Calculated properties

## wurtzite AlN (P63mc), Zr on Al's site next to Zr on Al's site, charge +1, spin 1/2, about Cs symmetry, nucleus: Al with 4 N at 1.86 to 1.91 Å, 3.11 Å from the atom with the most spin
DD-PBE0 on HSE06 geometries results
²⁷Al quadrupolar coupling constant: -3.43 MHz
net spin within the atom's Voronoi cell: 0.058 electrons

## alpha-Al2O3 (R-3c), C on O's site next to F on O's site, charge +1, spin 1, about C1 symmetry, nucleus: Al with 5 O at 1.82 to 2.09 Å and 1 C at 2.10 Å, 2.1 Å from the atom with the most spin
r2SCAN on HSE06 geometries results
remark: the ground state is unsure; the sign means little, as η is near 1
²⁷Al quadrupolar coupling constant: -4.81 MHz